First-principles data

formula; symmetry; case; method; remark; result
cubic Rb₂CoF₆; Fm-3m; -3.6% uniaxial strain along [001]; HSE06; -; magnetization M 0.11 μB per atom
ZrPdAuIn; F-43m; +2% biaxial strain in the (111) plane; HSE06; -; "near-Fermi-level density of states (DOS, window half-width ≈ 0.2 eV) 0.336 states/eV per atom; mean Fermi speed 7.536 10⁵ m/s"
monoclinic Cd₃Sn₂Se₂Te₃; C2/m; on the lattice of Pb3Sn2Se2Te3; r2SCAN; doubtful: the gap is so narrow that the bands may be crossed or inverted; calculated energy band gap 0.12 eV
trigonal NbVInC; P-3m1; -; HSE06; -; incompressibility 164 GPa
CSe2; P42/mnm; -; B3LYP; -; calculated energy band gap 3.69 eV
RbKNaAuF6; F-43m; -; SevenNet-0 (machine-learned potential); without LO-TO splitting; highest Γ-point phonon frequency 451 1/cm
orthorhombic Cu₂HgSiS₂Se₂; Fmm2; -; PBEsol; -; CBM effective mass 0.10 m_0
cubic CsRbCdNiF₆; F-43m; spins alternating (111) planes; r2SCAN; -; magnetization M 0.00 μB per atom